First-principles data

With LAK with a full core hole on r2SCAN geometries, we obtain for an O atom (neighbours Zn at 1.90 Å (which has 3 O), Ga at 1.96 Å (5 O), In at 2.23 Å (5 O), In at 2.49 Å (5 O); 3.26 Å from the defect) at an O vacancy (charge +2; the missing O was bonded to 1 Ga and 2 Zn; nearest metals Zn at 2.1 Å, Zn at 3.1 Å, Zn at 3.3 Å, Zn at 3.4 Å and In at 3.4 Å) in low-density amorphous structure of InGaZnO$_4$ at 5.24 grams per cubic centimetre (remark: such values missed their lab check; a learned potential made the glass; includes a lasting rearrangement of the glass) an E$_{onset}$(with defect) − E$_{onset}$(without defect) for the same atom's O K-edge absorption of -0.43 eV and an E$_{centroid}$(with defect) − E$_{centroid}$(without defect) for the same atom's O K-edge absorption of -0.10 eV.